DFT results

CaPd2P2 [I4/mmm], r2SCAN structure by PBEsol + Boltzmann transport with a constant mean free path (remark: the same calculation in r2SCAN missed its lab check; the mean Hall coefficient's sign depends on the scattering that is assumed) -> ordinary low-field Hall coefficient R$_H$ for B ∥ a at 295 K (negative for electrons) -0.027 ×10⁻¹⁰ m³/C, low-field ordinary Hall coefficient R$_H$ at 295 K for B ∥ c 0.481 ×10⁻¹⁰ m³/C, orientationally averaged weak-field ordinary Hall coefficient at 295 K 0.143 ×10⁻¹⁰ m³/C
F at an interstitial site in amorphous Ga-Zn oxide (Ga:Zn = 5:1 at. ratio), at a site where it rests at charge -1 as a fluoride ion, with F bonded to Ga at 1.96 Å, Zn at 2.04 Å, Fermi level at the conduction band minimum, against ½F2 by r2SCAN (remark: a learned potential made the glass; not checked against measurements; one site in one model) -> formation energy at charge -1 -3.68 eV
non-crystalline In–Ga–Zn oxide with [In]:[Ga]:[Zn] = 2:2:1, H atom (of a hydroxyl; nearest O at 0.971 and 2.17 Å; its O has Zn at 1.99 Å (which has 4 O), In at 2.16 Å (6 O), In at 2.51 Å (6 O)) at interstitial H (charge +1; as a hydroxyl; nearest metals Zn at 2.3 Å, In at 2.5 Å, Zn at 2.6 Å, In at 2.6 Å and In at 2.8 Å) by r2SCAN (remark: such values missed their lab check, which had only other elements; a learned potential made the glass) -> ²H QCC (C_Q) 0.278 MHz, EFG tensor asymmetry 0.06
gallium dangling bond back-bonded to three nitrogen atoms near the interface of Al$_2$O$_3$ with the (0001) surface of Al$_{0.25}$Ga$_{0.75}$N, 0.9 Å into the Al0.25Ga0.75N from interface 1, the Ga face, (0001), of Al0.25Ga0.75N against Al2O3, total charge 0, reaction: Ga• + HF → Ga-F + H by r²SCAN + transition-state theory with a kT/h prefactor (remark: one path at one site in one model; the released atom ends up bonded, not free; the reactants have a lower arrangement; not checked against measurements) -> log10 of the ZPE-corrected forward rate constant in s⁻¹ at 125 °C 5.6, log10 of the ZPE-corrected forward rate constant in s⁻¹ at 400 °C 8.8
amorphous InGaZnO$_4$ with a low mass density of 5.53 g cm⁻³, 10 O atoms (those within 4 Å of the defect) at an O vacancy (charge 0; the missing O was bonded to 2 In, 1 Ga and 1 Zn; nearest metals Zn at 1.5 Å, Ga at 1.6 Å, In at 2.3 Å, In at 2.6 Å and Zn at 3.8 Å) by r2SCAN (remark: not checked against measurements; a learned potential made the glass) -> initial-state ⟨E$_B$(defect) − E$_B$(no defect)⟩ for the O 1s level of the same atoms -0.03 eV
Al [Fm-3m], free-standing 0.71 nm thick (110) film, 5 atomic layers, 300 K, current along [1-10], by projection on atomic spheres by r2SCAN -> relative contribution of atomic layer 1 from the top to the ballistic conductance 21.5 %, relative contribution of atomic layer 2 from the top to the ballistic conductance 19.4 %, relative contribution of atomic layer 3 from the top to the ballistic conductance 18.3 %
SrCu [P63/mmc], r2SCAN structure by r²SCAN + Boltzmann transport with a constant mean free path (remark: not checked against measurements; without dispersion, so weakly bound layers or chains may lie too far apart) -> transverse ordinary magnetoresistance Δρ/ρ$_0$ (three-axis mean, B × mean free path = 100 T·nm) 3.2 %, transverse ordinary magnetoresistance Δρ/ρ$_0$ (three-axis mean, B × mean free path = 1000 T·nm) 72 %, longitudinal orbital MR (three-axis average, field × mean free path = 100 T nm) 1.1 %, longitudinal orbital MR (three-axis average, field × mean free path = 1000 T nm) 22 %
Fe single atom on defective free-standing 1H-WS$_2$ monolayer with one missing W atom by rev-vdW-DF2 on r²SCAN+rVV10 geometries (remark: the same calculation in r2SCAN+rVV10 missed its lab check) -> binding strength at the deepest site, measured from the isolated atom (positive if bound) 8.29 eV, ΔE at the most stable site, relative to an adatom on the defect-free sheet -6.34 eV
amorphous Al$_2$O$_3$ with 7.2 OH per 100 Å² of surface, reaction Hthd → thd* + H* (by O-H scission; Hthd = 2,2,6,6-tetramethyl-3,5-heptanedione (enol)), 2.22 nm² cell, gas at 10 Pa by transition-state theory on ωB97M-V//r²SCAN+rVV10 (remark: r2SCAN+rVV10 missed its lab check on sticking probabilities; one patch of a glass that a learned potential made; the product can fall back, so it assumes a further step that takes 1 s; the slab has a lower form; with estimated vibrations) -> common logarithm of the net per-site reaction rate in s⁻¹ at 150 °C, competition from other reactions ignored -12.0, common logarithm of the net per-site reaction rate in s⁻¹ at 250 °C, competition from other reactions ignored -10.6, common logarithm of the net per-site reaction rate in s⁻¹ at 350 °C, competition from other reactions ignored -11.3, common logarithm of the net per-site reaction rate in s⁻¹ at 450 °C, competition from other reactions ignored -11.9
gaseous WF6(SMe2)⁻, doublet, in loosely held pieces, anion of: (dimethyl sulfide)hexafluorotungsten by ωB97X-D3(BJ) -> zero-point vibrational energy (ZPVE) 2.430 eV
SiBr adsorbed on Mo(110) by rev-vdW-DF2 -> net charge of the adsorbed species by Bader analysis -0.37 e, work function shift on adsorption at 1 adsorbate per 1.12 nm² 0.28 eV, highest unscaled harmonic adsorbate frequency ω$_{max}$ 489 cm-1
non-crystalline In–Ga–Zn oxide with [In]:[Ga]:[Zn] = 3:1:1, O atom (bonded to 1 In, 1 Ga and 1 Zn; 2.92 Å from the defect) at an O vacancy (charge +2; the missing O was bonded to 2 In and 2 Zn; nearest metals Zn at 2.2 Å, Zn at 2.7 Å, In at 2.9 Å, Ga at 3.1 Å and Ga at 3.1 Å) by r2SCAN (remark: such values missed their lab check; a learned potential made the glass) -> C_Q(¹⁷O) 5.94 MHz, EFG tensor asymmetry 0.48